Calculations on V5Cr (#65) with r2SCAN yield a Fermi-level density of states of 1.26 per eV per atom.